Relaxed structures from a DFT study of these cases:
- a 2-atom Ru cluster on α-cristobalite SiO2(101) with 2.4 OSiMe3 and 2.4 OH per nm²
- a single Ru adatom on α-cristobalite SiO2(101) with 2.4 OSiMe3 and 2.4 OH per nm²
- a 3-atom Ru cluster on α-cristobalite SiO2(101) with 2.4 OSiMe3 and 2.4 OH per nm²
- a 4-atom Ru cluster on α-cristobalite SiO2(101) with 2.4 OSiMe3 and 2.4 OH per nm²
- a 5-atom Ru cluster on α-cristobalite SiO2(101) with 2.4 OSiMe3 and 2.4 OH per nm²
- a 6-atom Ru cluster on α-cristobalite SiO2(101) with 2.4 OSiMe3 and 2.4 OH per nm²

They can include metastable forms and reference structures, such as a clean host or a free molecule. Learned potentials proposed many of the starting structures, and made any amorphous part.

A slab (C12H48O64Ru3Si36, net moment 6 μB), relaxed in PBEsol with the first 40 atoms held:
163
Lattice="12.8567 0 0 -2.0524 12.6918 0 0 0 30.6" pbc="T T F"
H 7.08 2.814 2
H 3.353 5.987 2
H -0.375 9.16 2
H 8.755 12.333 2
H 1.73 0.184 2.474
H 10.859 3.357 2.474
H 7.132 6.53 2.474
H 3.405 9.703 2.474
O 5.86 1.102 3.332
O 2.133 4.275 3.332
O 11.262 7.448 3.332
O 7.535 10.621 3.332
Si 6.589 2.542 3.355
Si 2.862 5.715 3.355
Si -0.866 8.888 3.355
Si 8.264 12.061 3.355
Si 2.254 0.294 3.843
O 9.266 0.518 3.774
Si 11.383 3.467 3.843
O 5.539 3.691 3.774
Si 7.656 6.64 3.843
O 1.812 6.864 3.774
Si 3.929 9.813 3.843
O 10.942 10.037 3.774
O 0 2.816 3.898
O 9.129 5.989 3.898
O 5.402 9.162 3.898
O 1.675 12.335 3.898
Si 5.232 0.017 4.345
O 2.383 1.84 4.29
Si 1.505 3.19 4.345
O 11.512 5.013 4.29
Si 10.634 6.363 4.345
O 7.785 8.186 4.29
Si 6.907 9.536 4.345
O 4.058 11.358 4.29
O 7.806 2.577 4.414
O 4.078 5.75 4.414
O 0.351 8.923 4.414
O 9.48 12.096 4.414
Si 9.107 1.724 4.843
O 10.418 2.674 4.883
Si 5.376 4.887 4.858
O 6.685 5.844 4.882
Si 1.653 8.063 4.856
O 2.958 9.023 4.882
Si 10.777 11.236 4.859
O -0.765 12.186 4.883
O 10.687 6.986 5.847
O 5.316 0.63 5.852
O 1.554 3.813 5.851
O 6.901 10.126 5.875
O 8.883 1.137 6.33
O 5.159 4.249 6.332
O 1.454 7.463 6.345
O 10.532 10.661 6.355
O 9.504 5.11 7.23
Si 4.851 0.222 7.348
O 0.478 1.892 7.255
Si 10.214 6.565 7.341
O 2.111 11.445 7.258
Si 1.117 3.38 7.351
O 5.816 8.278 7.391
Si 6.494 9.742 7.408
O 11.089 0.584 7.697
O -0.141 10.108 7.712
Si 9.607 1.222 7.773
O 7.338 3.676 7.76
Si 5.844 4.312 7.803
O 3.622 6.925 7.8
Si 2.126 7.52 7.824
Si -1.645 10.703 7.828
O 3.728 1.26 7.876
O -0.007 4.393 7.938
O 9.133 7.631 7.899
O 5.429 10.806 8.033
Si 12.559 0.918 8.3
O 9.729 2.74 8.338
Si 8.819 4.085 8.288
O 5.981 5.836 8.318
Si 1.344 10.431 8.255
O 6.069 0.252 8.417
O 2.368 3.436 8.379
O 11.469 6.569 8.366
Si 5.109 7.214 8.408
O 2.169 9.055 8.371
O 7.783 9.812 8.392
O -1.535 12.213 8.42
O 8.706 0.364 8.794
O 4.958 3.435 8.84
O 1.22 6.621 8.813
Si 3.614 2.529 8.89
Si -0.115 5.708 8.889
Si 9.013 8.893 8.914
O 10.367 9.791 8.86
Si 5.329 12.14 8.943
O 12.505 1.556 9.795
O 8.818 4.686 9.803
O 1.251 11.105 9.773
H 12.227 2.484 9.88
H 1.071 12.063 9.86
H 8.211 5.424 9.989
O 5.148 7.619 9.955
O 3.37 1.939 10.371
O -0.304 5.242 10.428
H 4.635 8.393 10.426
O 8.802 8.377 10.422
H 7.505 2.42 10.484
O 5.247 11.904 10.564
H 0.144 8.244 10.786
H 11.211 8.096 10.91
H 10.052 1.197 10.954
H 5.99 1.865 11.231
H 6.108 9.399 11.163
H 6.644 6.351 11.341
C 7.075 1.959 11.386
C -0.697 7.909 11.433
Ru 2.003 9.848 11.459
H 8.21 12.25 11.59
C 9.717 0.502 11.737
H 0.881 3.328 11.705
H 3.731 4.732 11.736
Si 7.86 0.316 11.753
Ru 4.333 10.015 11.815
Si -0.366 6.127 11.855
Si 8.102 8.254 11.928
Si 3.137 2.32 11.99
H 2.056 6.458 11.952
H 0.77 1.589 12.059
H 8.162 5.766 12.138
C 7.388 6.55 12.13
C 6.767 9.545 12.079
H 7.203 10.554 12.097
H 7.25 2.655 12.222
H 5.15 3.765 12.189
C 1.313 2.513 12.307
H -0.661 8.531 12.343
C 4.071 3.892 12.362
H 10.245 5.218 12.353
H 1.355 12.605 12.63
H 10.03 0.914 12.711
C 1.299 6.117 12.709
Ru 3.039 8.241 12.694
C 11.204 5.27 12.892
H 4.889 0.825 12.953
C 3.792 0.888 12.982
H 6.2 9.367 13.022
H 11.53 4.236 13.094
H 1.624 5.149 13.116
H 6.851 6.488 13.09
H 9.871 9.593 13.052
C 9.376 8.627 13.236
H 10.152 7.851 13.301
H 4.422 11.58 13.331
H 1.141 2.741 13.373
H 3.931 4.184 13.416
C 5.263 12.323 13.406
H 1.255 6.854 13.543
H 11.041 5.768 13.861
H 6.094 11.83 13.933
H 3.493 0.993 14.038
H 6.947 0.448 14.05
H 8.872 8.686 14.216

A slab (C12H48O64Ru3Si36, net moment 6 μB), relaxed in rev-vdW-DF2 with the first 40 atoms held:
163
Lattice="12.8567 0 0 -2.0524 12.6918 0 0 0 30.6" pbc="T T F"
H 7.08 2.814 2
H 3.353 5.987 2
H -0.375 9.16 2
H 8.755 12.333 2
H 1.73 0.184 2.474
H 10.859 3.357 2.474
H 7.132 6.53 2.474
H 3.405 9.703 2.474
O 5.86 1.102 3.332
O 2.133 4.275 3.332
O 11.262 7.448 3.332
O 7.535 10.621 3.332
Si 6.589 2.542 3.355
Si 2.862 5.715 3.355
Si -0.866 8.888 3.355
Si 8.264 12.061 3.355
Si 2.254 0.294 3.843
O 9.266 0.518 3.774
Si 11.383 3.467 3.843
O 5.539 3.691 3.774
Si 7.656 6.64 3.843
O 1.812 6.864 3.774
Si 3.929 9.813 3.843
O 10.942 10.037 3.774
O 0 2.816 3.898
O 9.129 5.989 3.898
O 5.402 9.162 3.898
O 1.675 12.335 3.898
Si 5.232 0.017 4.345
O 2.383 1.84 4.29
Si 1.505 3.19 4.345
O 11.512 5.013 4.29
Si 10.634 6.363 4.345
O 7.785 8.186 4.29
Si 6.907 9.536 4.345
O 4.058 11.358 4.29
O 7.806 2.577 4.414
O 4.078 5.75 4.414
O 0.351 8.923 4.414
O 9.48 12.096 4.414
Si 9.106 1.723 4.848
O 10.421 2.672 4.892
Si 5.375 4.885 4.865
O 6.688 5.843 4.892
Si 1.65 8.06 4.864
O 2.96 9.021 4.892
Si 10.775 11.232 4.866
O -0.763 12.184 4.894
O 1.562 3.823 5.849
O 10.704 7.001 5.843
O 5.311 0.635 5.853
O 6.898 10.136 5.881
O 8.876 1.128 6.333
O 5.151 4.243 6.34
O 1.433 7.448 6.35
O 10.514 10.637 6.356
O 0.467 1.888 7.233
O 9.492 5.107 7.189
Si 4.816 0.227 7.341
Si 1.096 3.386 7.341
Si 10.199 6.567 7.324
O 2.084 11.44 7.258
O 5.778 8.278 7.369
Si 6.463 9.743 7.408
O 11.085 0.564 7.707
O -0.155 10.055 7.712
Si 9.604 1.215 7.777
O 3.684 1.275 7.843
O 7.331 3.663 7.775
Si 5.834 4.306 7.816
O 3.601 6.883 7.801
Si 2.107 7.498 7.832
Si -1.655 10.673 7.83
O -0.047 4.401 7.895
O 9.096 7.634 7.85
O 5.393 10.809 8.041
Si 12.569 0.902 8.289
O 9.733 2.74 8.342
Si 8.824 4.09 8.272
O 5.979 5.835 8.331
Si 1.33 10.41 8.257
O 6.031 0.271 8.421
O 2.328 3.45 8.399
O 11.428 6.569 8.386
Si 5.088 7.208 8.4
O 2.175 9.04 8.374
O 7.736 9.796 8.426
O -1.52 12.194 8.404
O 8.687 0.362 8.792
O 4.929 3.433 8.846
O 1.189 6.61 8.824
Si 3.579 2.527 8.886
Si -0.149 5.691 8.887
Si 8.983 8.868 8.907
O 10.335 9.78 8.869
Si 5.294 12.157 8.939
O 12.533 1.542 9.786
O 8.838 4.739 9.773
O 1.212 11.094 9.771
H 12.196 2.447 9.896
H 8.316 5.549 9.907
O 5.115 7.653 9.941
H 0.989 12.043 9.853
H 7.37 2.449 10.288
O 3.343 1.905 10.36
O -0.333 5.182 10.415
O 8.788 8.268 10.393
H 4.619 8.458 10.37
O 5.215 11.968 10.576
H 0.14 8.142 10.815
H 11.208 8.067 10.843
H 9.97 1.554 11.009
H 6.221 9.559 11.029
H 5.91 1.915 11.135
C 6.993 2.055 11.241
H 8.175 12.505 11.165
H 3.462 4.84 11.387
C -0.742 7.843 11.417
H 6.49 6.451 11.49
C 9.707 0.672 11.611
Ru 1.922 9.898 11.569
Si 7.842 0.464 11.702
H 0.75 3.176 11.691
Ru 4.279 10.133 11.698
H 4.982 4.062 11.87
Si -0.52 6.037 11.857
Si 8.094 8.284 11.918
Si 3.114 2.426 11.952
H 7.175 2.826 12.008
C 6.84 9.664 11.957
H 7.331 10.645 11.966
H 0.844 1.451 12.107
C 3.906 4.118 12.091
H 10.025 5.151 12.078
H 7.99 5.797 12.237
C 7.28 6.636 12.233
C 1.282 2.439 12.307
H 1.891 6.31 12.346
H -0.736 8.464 12.326
H 10.114 0.823 12.625
H 3.825 0.146 12.702
C 10.916 5.184 12.72
H 11.21 4.141 12.93
C 1.015 5.955 12.922
Ru 3.126 8.495 12.933
H 6.207 9.56 12.865
H 9.922 9.611 12.966
C 3.925 1.179 13.082
H 3.789 4.531 13.106
H 4.995 1.375 13.227
H 6.795 6.659 13.224
C 9.374 8.692 13.219
H 1.238 4.962 13.332
H 1.107 2.68 13.368
H 10.103 7.89 13.381
C 5.325 12.588 13.424
H 4.323 12.134 13.485
H 10.654 5.655 13.678
H 0.871 6.651 13.767
H 6.05 11.866 13.826
H 7.397 0.781 14.086
H 3.446 1.209 14.075
H 8.848 8.867 14.173

A slab (C12H48O64Ru4Si36), relaxed in r2SCAN+rVV10 with the first 40 atoms held:
164
Lattice="12.8567 0 0 -2.0524 12.6918 0 0 0 30.6" pbc="T T F"
H 7.08 2.814 2
H 3.353 5.987 2
H -0.375 9.16 2
H 8.755 12.333 2
H 1.73 0.184 2.474
H 10.859 3.357 2.474
H 7.132 6.53 2.474
H 3.405 9.703 2.474
O 5.86 1.102 3.332
O 2.133 4.275 3.332
O 11.262 7.448 3.332
O 7.535 10.621 3.332
Si 6.589 2.542 3.355
Si 2.862 5.715 3.355
Si -0.866 8.888 3.355
Si 8.264 12.061 3.355
Si 2.254 0.294 3.843
O 9.266 0.518 3.774
Si 11.383 3.467 3.843
O 5.539 3.691 3.774
Si 7.656 6.64 3.843
O 1.812 6.864 3.774
Si 3.929 9.813 3.843
O 10.942 10.037 3.774
O 0 2.816 3.898
O 9.129 5.989 3.898
O 5.402 9.162 3.898
O 1.675 12.335 3.898
Si 5.232 0.017 4.345
O 2.383 1.84 4.29
Si 1.505 3.19 4.345
O 11.512 5.013 4.29
Si 10.634 6.363 4.345
O 7.785 8.186 4.29
Si 6.907 9.536 4.345
O 4.058 11.358 4.29
O 7.806 2.577 4.414
O 4.078 5.75 4.414
O 0.351 8.923 4.414
O 9.48 12.096 4.414
Si 9.106 1.728 4.829
Si 5.374 4.89 4.845
Si 1.651 8.063 4.849
Si 10.773 11.237 4.844
O 10.414 2.672 4.864
O 6.68 5.842 4.865
O 2.95 9.026 4.866
O -0.772 12.183 4.867
O 1.552 3.816 5.837
O 10.7 7.003 5.825
O 5.276 0.593 5.857
O 6.91 10.151 5.863
O 8.893 1.152 6.312
O 5.163 4.256 6.312
O 1.484 7.451 6.33
O 10.516 10.647 6.323
O 9.531 5.07 7.13
O 0.569 1.834 7.223
Si 1.133 3.346 7.322
Si 10.227 6.521 7.288
O 5.784 8.3 7.282
Si 4.857 0.212 7.368
Si 6.504 9.737 7.384
O 2.14 11.428 7.385
O 11.13 0.639 7.625
O -0.136 10.099 7.621
Si 9.64 1.235 7.734
O 7.342 3.698 7.721
Si 5.853 4.332 7.771
O 3.632 6.932 7.841
Si 2.118 7.469 7.82
Si -1.643 10.658 7.777
O 3.764 1.268 7.899
O -0.035 4.302 7.901
O 9.128 7.547 7.861
O 5.482 10.796 8.08
Si 12.601 0.887 8.246
Si 8.83 4.094 8.218
O 9.711 2.742 8.322
O 2.383 3.447 8.332
O 5.996 5.862 8.252
O 11.48 6.507 8.299
Si 5.145 7.241 8.339
Si 1.308 10.377 8.279
O 6.136 0.277 8.351
O 2.095 8.984 8.4
O 7.796 9.715 8.358
O -1.556 12.157 8.385
O 8.779 0.332 8.734
O 1.222 6.498 8.738
O 4.955 3.475 8.799
Si -0.13 5.624 8.83
O 10.378 9.717 8.781
Si 3.625 2.561 8.868
Si 9.036 8.812 8.861
Si 5.374 12.175 8.91
O 12.549 1.516 9.736
O 8.838 4.782 9.69
H 8.406 5.64 9.781
O 5.311 7.736 9.85
O 1.103 10.931 9.818
H 12.168 2.391 9.864
H 0.862 11.854 9.961
H 7.151 2.474 10.078
H 4.841 8.518 10.273
O 3.362 2.028 10.358
O -0.364 5.175 10.36
O 8.878 8.234 10.358
H 0.187 8.042 10.484
O 5.278 12.099 10.55
H 11.282 8.175 10.626
H 10.177 0.502 10.866
H 6.939 10.439 10.909
H 5.755 1.939 11
C 6.821 2.149 11.066
H 3.374 4.997 11.225
C -0.668 7.889 11.153
H 8.561 11.085 11.192
H 9.711 2.148 11.266
Ru 2.187 9.75 11.499
Si 7.786 0.675 11.627
C 9.606 1.101 11.569
H 0.726 3.28 11.614
Ru 4.354 10.349 11.615
C 7.769 10.459 11.615
H 6.975 2.989 11.749
H 4.899 4.291 11.737
Si -0.63 6.115 11.715
H 6.455 7.261 11.837
Si 3.102 2.613 11.902
H 9.813 5.59 11.912
Si 8.439 8.762 11.878
H 0.876 1.575 12.04
C 3.83 4.326 11.96
H -0.523 8.563 12
C 1.274 2.572 12.237
H 1.741 6.126 12.238
C 10.703 5.417 12.518
H 7.432 10.921 12.543
H 10.065 0.985 12.554
H 10.83 4.334 12.605
C 7.22 7.534 12.579
H 3.877 0.421 12.775
Ru 2.553 7.949 12.75
H 10.549 9.704 12.789
H 3.712 4.794 12.941
C 0.828 5.996 12.871
H 7.699 6.611 12.917
Ru 4.757 8.53 12.85
C 3.944 1.465 13.099
C 9.838 8.933 13.089
H 4.999 1.705 13.225
C 7.322 0.131 13.342
H 1.077 2.81 13.286
H 10.384 8.015 13.293
H 0.951 5.06 13.413
H 4.236 12.483 13.431
H 10.536 5.811 13.522
H 6.768 7.976 13.497
H 0.746 6.806 13.62
H 5.909 12.021 13.717
H 7.455 0.994 14.007
H 9.382 9.259 14.031
H 3.472 1.532 14.082

A slab (C12H48O64Ru4Si36), relaxed in r2SCAN+rVV10 with the first 40 atoms held:
164
Lattice="12.8567 0 0 -2.0524 12.6918 0 0 0 30.6" pbc="T T F"
H 7.08 2.814 2
H 3.353 5.987 2
H -0.375 9.16 2
H 8.755 12.333 2
H 1.73 0.184 2.474
H 10.859 3.357 2.474
H 7.132 6.53 2.474
H 3.405 9.703 2.474
O 5.86 1.102 3.332
O 2.133 4.275 3.332
O 11.262 7.448 3.332
O 7.535 10.621 3.332
Si 6.589 2.542 3.355
Si 2.862 5.715 3.355
Si -0.866 8.888 3.355
Si 8.264 12.061 3.355
Si 2.254 0.294 3.843
O 9.266 0.518 3.774
Si 11.383 3.467 3.843
O 5.539 3.691 3.774
Si 7.656 6.64 3.843
O 1.812 6.864 3.774
Si 3.929 9.813 3.843
O 10.942 10.037 3.774
O 0 2.816 3.898
O 9.129 5.989 3.898
O 5.402 9.162 3.898
O 1.675 12.335 3.898
Si 5.232 0.017 4.345
O 2.383 1.84 4.29
Si 1.505 3.19 4.345
O 11.512 5.013 4.29
Si 10.634 6.363 4.345
O 7.785 8.186 4.29
Si 6.907 9.536 4.345
O 4.058 11.358 4.29
O 7.806 2.577 4.414
O 4.078 5.75 4.414
O 0.351 8.923 4.414
O 9.48 12.096 4.414
Si 9.1 1.716 4.831
Si 1.645 8.067 4.841
O 10.405 2.67 4.866
Si 5.384 4.893 4.852
O 6.679 5.856 4.863
O 2.956 9.013 4.868
Si 10.779 11.234 4.85
O -0.775 12.191 4.866
O 5.246 0.639 5.834
O 1.562 3.826 5.834
O 10.637 7.02 5.831
O 6.94 10.178 5.834
O 8.858 1.054 6.276
O 1.393 7.487 6.324
O 10.608 10.608 6.333
O 5.275 4.3 6.351
O 0.364 1.998 7.227
O 5.728 8.351 7.226
Si 4.78 0.287 7.338
Si 1.059 3.448 7.324
O 9.484 5.192 7.256
Si 10.181 6.646 7.335
Si 6.428 9.803 7.316
O 2.045 11.513 7.335
O 11.07 0.504 7.633
Si 9.602 1.161 7.701
O 3.559 6.916 7.691
O 3.71 1.378 7.848
O -0.018 4.544 7.821
Si 2.085 7.563 7.777
Si -1.608 10.749 7.812
Si 5.864 4.425 7.856
O 9.119 7.716 7.932
O -0.133 10.1 7.885
O 5.357 10.883 7.861
O 7.363 3.844 8.015
O 9.747 2.712 8.105
Si 12.519 0.941 8.231
Si 5.022 7.313 8.248
O 6.068 0.377 8.308
Si 8.932 4.086 8.301
O 5.907 5.971 8.337
O 11.452 6.678 8.327
O 2.241 9.085 8.308
O -1.486 12.289 8.254
O 2.289 3.493 8.371
O 7.657 9.826 8.363
Si 1.376 10.457 8.369
O 8.686 0.369 8.765
O 4.894 3.568 8.81
Si -0.144 5.796 8.825
O 1.187 6.716 8.814
O 10.271 9.937 8.836
Si 5.27 12.19 8.811
Si 3.575 2.635 8.853
Si 8.936 9.004 8.887
O 12.398 1.66 9.664
O 4.952 7.948 9.743
O 9.201 4.58 9.828
H 4.447 8.76 9.852
O 1.46 11.007 9.889
H 10.075 4.357 10.171
H 0.726 11.591 10.229
O -0.389 5.301 10.343
H 12.147 1.063 10.424
O 3.392 2.125 10.368
O 5.057 11.772 10.353
H 7.453 2.172 10.539
O 8.772 8.672 10.464
H 6.651 6.295 10.697
H -0.237 8.327 10.672
H 10.909 7.89 10.806
H 5.746 1.873 10.858
H 3.508 5.166 10.999
C 6.747 1.784 11.278
C -0.992 7.882 11.328
H 6.259 9.937 11.291
Ru 10.373 10.551 11.334
H 9.533 0.473 11.422
H 0.912 1.949 11.486
H 0.737 3.646 11.519
H 4.996 4.394 11.535
H 8.105 5.667 11.463
C 7.302 6.394 11.565
Si 7.176 0.029 11.713
Si 3.123 2.854 11.834
C 3.938 4.526 11.774
Si -0.486 6.154 11.775
Si 7.897 8.129 11.807
C 1.268 2.854 12.047
H 1.915 6.7 11.981
C 6.445 9.252 12.118
Ru -0.505 11.379 12.066
Ru 9.301 12.371 12.118
H 6.813 2.435 12.154
H -1.066 8.517 12.22
C 8.96 0.087 12.303
H 5.543 8.651 12.255
H 10.138 5.25 12.414
H 6.709 6.135 12.449
C 1.149 6.296 12.647
H 7.23 11.769 12.606
H 2.996 11.858 12.552
H 3.87 5.059 12.724
Ru 0.501 0.525 12.786
C 11.152 5.21 12.819
H 11.451 4.158 12.866
C 4.013 11.902 12.95
H 6.603 9.835 13.027
H 9.07 0.777 13.145
H 0.948 2.867 13.103
H 1.515 5.359 13.062
H 4.348 10.878 13.124
H 3.372 0.834 13.234
C 3.8 1.844 13.238
H 4.885 1.76 13.234
H 9.869 7.528 13.224
C 9.013 8.196 13.295
H 1.027 7.004 13.473
H 9.381 9.21 13.49
H 11.115 5.59 13.842
H 3.983 12.421 13.909
H 3.503 2.317 14.179
H 8.425 7.886 14.166

A slab (C12H48O64Ru4Si36), relaxed in PBEsol with the first 40 atoms held:
164
Lattice="12.8567 0 0 -2.0524 12.6918 0 0 0 30.6" pbc="T T F"
H 7.08 2.814 2
H 3.353 5.987 2
H -0.375 9.16 2
H 8.755 12.333 2
H 1.73 0.184 2.474
H 10.859 3.357 2.474
H 7.132 6.53 2.474
H 3.405 9.703 2.474
O 5.86 1.102 3.332
O 2.133 4.275 3.332
O 11.262 7.448 3.332
O 7.535 10.621 3.332
Si 6.589 2.542 3.355
Si 2.862 5.715 3.355
Si -0.866 8.888 3.355
Si 8.264 12.061 3.355
Si 2.254 0.294 3.843
O 9.266 0.518 3.774
Si 11.383 3.467 3.843
O 5.539 3.691 3.774
Si 7.656 6.64 3.843
O 1.812 6.864 3.774
Si 3.929 9.813 3.843
O 10.942 10.037 3.774
O 0 2.816 3.898
O 9.129 5.989 3.898
O 5.402 9.162 3.898
O 1.675 12.335 3.898
Si 5.232 0.017 4.345
O 2.383 1.84 4.29
Si 1.505 3.19 4.345
O 11.512 5.013 4.29
Si 10.634 6.363 4.345
O 7.785 8.186 4.29
Si 6.907 9.536 4.345
O 4.058 11.358 4.29
O 7.806 2.577 4.414
O 4.078 5.75 4.414
O 0.351 8.923 4.414
O 9.48 12.096 4.414
Si 9.108 1.726 4.843
O 10.42 2.673 4.882
Si 5.377 4.888 4.857
O 6.686 5.845 4.881
Si 1.654 8.062 4.857
O 2.955 9.029 4.882
Si 10.778 11.237 4.855
O -0.765 12.187 4.883
O 1.548 3.815 5.849
O 10.7 7.008 5.835
O 5.273 0.598 5.868
O 6.92 10.153 5.872
O 8.891 1.152 6.337
O 5.174 4.253 6.333
O 1.486 7.443 6.343
O 10.533 10.651 6.346
O 9.569 5.062 7.156
O 0.627 1.824 7.278
Si 10.261 6.52 7.316
O 5.827 8.306 7.331
Si 4.908 0.23 7.404
Si 1.172 3.349 7.357
Si 6.548 9.747 7.412
O 2.209 11.434 7.452
O 11.166 0.645 7.594
O -0.085 10.129 7.628
O 7.376 3.686 7.732
Si 9.673 1.238 7.75
Si 5.888 4.34 7.79
O 3.672 6.923 7.821
Si 2.155 7.465 7.824
Si -1.605 10.665 7.797
O 9.154 7.527 7.932
O 3.812 1.27 7.98
O -0.003 4.285 7.976
O 5.525 10.803 8.125
Si 12.616 0.889 8.283
O 2.443 3.476 8.346
Si 8.86 4.093 8.255
O 6.051 5.871 8.271
O 11.534 6.521 8.313
Si 1.354 10.378 8.323
O 6.217 0.321 8.356
O 9.753 2.742 8.359
Si 5.172 7.24 8.377
O 2.142 8.979 8.418
O 7.861 9.743 8.37
O -1.541 12.154 8.443
O 8.856 0.327 8.794
O 1.28 6.494 8.771
O 10.448 9.697 8.812
Si 3.668 2.586 8.931
O 5.008 3.495 8.854
Si -0.087 5.636 8.882
Si 9.082 8.821 8.907
Si 5.427 12.191 8.954
O 8.856 4.772 9.737
O 12.504 1.502 9.784
H 8.435 5.647 9.807
H 12.157 2.405 9.881
O 5.298 7.689 9.909
O 1.132 10.889 9.884
H 0.921 11.828 10.039
H 7.089 2.521 10.212
O 3.388 2.091 10.437
O -0.318 5.231 10.431
O 8.915 8.291 10.428
H 4.807 8.447 10.374
H 0.386 8.091 10.539
H 11.459 8.287 10.624
O 5.292 12.118 10.602
H 10.165 0.643 10.938
H 6.953 10.517 11.036
H 5.705 1.943 11.162
C 6.781 2.16 11.205
C -0.508 7.979 11.188
H 8.596 11.216 11.174
H 9.657 2.235 11.53
H 3.585 5.028 11.515
Ru 2.248 9.72 11.53
H 0.774 3.445 11.632
Ru 4.369 10.389 11.635
Si 7.768 0.687 11.727
C 9.58 1.15 11.715
C 7.849 10.579 11.675
Si -0.5 6.217 11.784
H 6.951 2.986 11.915
Si 8.532 8.889 11.948
H 0.792 1.704 12.011
Si 3.091 2.613 12.009
H 9.942 5.696 12.045
H 6.482 7.484 11.97
H -0.361 8.665 12.041
H 5.01 4.167 12.115
C 3.921 4.266 12.238
H 1.906 6.156 12.221
C 1.249 2.675 12.26
H 7.566 11.061 12.623
H 10.048 0.931 12.687
C 10.848 5.558 12.654
C 7.281 7.728 12.716
H 10.707 9.809 12.72
H 3.71 0.319 12.822
H 10.983 4.474 12.808
Ru 2.708 7.954 12.762
C 0.998 6.113 12.897
Ru 4.859 8.628 12.888
H 7.706 6.774 13.068
C 9.992 9.059 13.089
C 3.81 1.357 13.186
H 3.732 4.667 13.248
H 1.023 2.898 13.316
H 10.534 8.124 13.282
C 7.277 0.081 13.417
H 4.877 1.541 13.377
H 1.098 5.217 13.524
H 4.189 12.395 13.464
H 10.696 6.018 13.642
H 0.976 7.007 13.588
H 6.861 8.233 13.631
H 5.88 11.967 13.785
H 7.369 0.936 14.115
H 9.598 9.424 14.054
H 3.287 1.424 14.154

A slab (C12H48O64Ru4Si36), relaxed in rev-vdW-DF2 with the first 40 atoms held:
164
Lattice="12.8567 0 0 -2.0524 12.6918 0 0 0 30.6" pbc="T T F"
H 7.08 2.814 2
H 3.353 5.987 2
H -0.375 9.16 2
H 8.755 12.333 2
H 1.73 0.184 2.474
H 10.859 3.357 2.474
H 7.132 6.53 2.474
H 3.405 9.703 2.474
O 5.86 1.102 3.332
O 2.133 4.275 3.332
O 11.262 7.448 3.332
O 7.535 10.621 3.332
Si 6.589 2.542 3.355
Si 2.862 5.715 3.355
Si -0.866 8.888 3.355
Si 8.264 12.061 3.355
Si 2.254 0.294 3.843
O 9.266 0.518 3.774
Si 11.383 3.467 3.843
O 5.539 3.691 3.774
Si 7.656 6.64 3.843
O 1.812 6.864 3.774
Si 3.929 9.813 3.843
O 10.942 10.037 3.774
O 0 2.816 3.898
O 9.129 5.989 3.898
O 5.402 9.162 3.898
O 1.675 12.335 3.898
Si 5.232 0.017 4.345
O 2.383 1.84 4.29
Si 1.505 3.19 4.345
O 11.512 5.013 4.29
Si 10.634 6.363 4.345
O 7.785 8.186 4.29
Si 6.907 9.536 4.345
O 4.058 11.358 4.29
O 7.806 2.577 4.414
O 4.078 5.75 4.414
O 0.351 8.923 4.414
O 9.48 12.096 4.414
Si 9.107 1.723 4.848
O 10.422 2.672 4.891
Si 5.375 4.886 4.864
O 6.688 5.843 4.891
Si 1.652 8.059 4.867
O 2.958 9.026 4.893
Si 10.775 11.233 4.862
O -0.764 12.183 4.894
O 1.555 3.823 5.848
O 10.705 7.009 5.836
O 5.287 0.608 5.866
O 6.902 10.153 5.879
O 8.877 1.135 6.336
O 5.15 4.241 6.336
O 10.507 10.633 6.348
O 1.468 7.432 6.352
O 9.506 5.074 7.145
O 0.54 1.839 7.235
Si 1.111 3.359 7.339
Si 10.207 6.535 7.305
O 5.764 8.299 7.32
Si 4.84 0.225 7.378
Si 6.482 9.749 7.411
O 2.125 11.428 7.37
O 11.117 0.588 7.658
O -0.137 10.054 7.656
Si 9.632 1.222 7.767
O 7.336 3.652 7.757
Si 5.847 4.315 7.806
Si 2.117 7.457 7.847
Si -1.643 10.647 7.81
O 3.722 1.279 7.895
O -0.07 4.325 7.905
O 3.626 6.88 7.866
O 9.092 7.572 7.859
O 5.441 10.809 8.104
Si 12.594 0.878 8.278
O 9.74 2.741 8.35
Si 8.827 4.087 8.252
O 6.023 5.853 8.288
O 11.447 6.534 8.35
Si 1.318 10.372 8.297
O 6.097 0.3 8.408
O 2.348 3.466 8.383
Si 5.138 7.224 8.385
O 2.14 8.988 8.417
O 7.769 9.747 8.412
O -1.524 12.156 8.415
O 8.755 0.348 8.796
O 1.204 6.517 8.796
O 10.365 9.726 8.838
Si 3.593 2.555 8.905
O 4.936 3.473 8.851
Si -0.157 5.634 8.872
Si 9.011 8.818 8.899
Si 5.341 12.184 8.966
O 8.831 4.776 9.736
O 12.535 1.509 9.778
H 8.394 5.643 9.821
O 1.122 10.951 9.843
H 12.138 2.389 9.898
O 5.285 7.703 9.913
H 0.88 11.888 9.971
H 7.16 2.508 10.173
O 3.332 1.985 10.395
O -0.385 5.157 10.406
O 8.861 8.206 10.396
H 4.785 8.465 10.357
H 0.197 8.04 10.575
H 11.274 8.163 10.637
O 5.242 12.095 10.619
H 10.183 0.492 10.921
H 6.774 10.293 11
H 5.75 1.955 11.089
C 6.823 2.167 11.161
C -0.693 7.883 11.21
H 8.375 11.055 11.202
H 3.367 4.966 11.315
H 9.736 2.139 11.387
Ru 2.146 9.783 11.583
Si 7.781 0.674 11.713
C 9.618 1.076 11.654
H 0.685 3.265 11.661
Ru 4.314 10.328 11.692
C 7.64 10.381 11.673
H 4.895 4.237 11.832
Si -0.657 6.104 11.778
H 6.978 3.001 11.863
H 9.792 5.485 11.942
H 6.437 7.189 11.926
Si 8.41 8.719 11.934
Si 3.064 2.563 11.96
C 3.816 4.274 12.046
H 0.808 1.549 12.113
H -0.59 8.562 12.068
C 1.227 2.55 12.295
H 1.733 6.087 12.346
H 10.082 0.918 12.64
C 10.677 5.383 12.583
C 7.248 7.428 12.639
H 7.313 10.835 12.619
H 10.846 4.305 12.742
H 3.834 0.336 12.804
H 10.508 9.759 12.812
H 7.759 6.487 12.898
Ru 2.508 8.001 12.871
H 3.687 4.723 13.044
C 0.796 6.009 12.958
Ru 4.687 8.548 12.999
C 9.81 8.979 13.146
C 3.883 1.381 13.155
H 4.939 1.627 13.32
C 7.328 0.151 13.448
H 1.043 2.809 13.35
H 10.382 8.079 13.399
H 4.246 12.47 13.547
H 0.879 5.106 13.575
H 10.471 5.834 13.565
H 6.83 7.814 13.599
H 0.722 6.879 13.661
H 5.947 12.068 13.844
H 7.438 1.044 14.091
H 3.377 1.427 14.132
H 9.335 9.339 14.076
